{"formula": "gaseous AlMe2Ph⁺", "case": "doublet, cation of: dimethyl(phenyl)aluminium", "xc": "ωB97X-D3(BJ)", "zero-point energy [eV]": 4.378}
{"formula": "gaseous MgI⁻", "case": "singlet, anion of: magnesium monoiodide", "xc": "ωB97X-D3(BJ)", "zero-point energy [eV]": 0.013, "harmonic wavenumber [cm-1]": 211}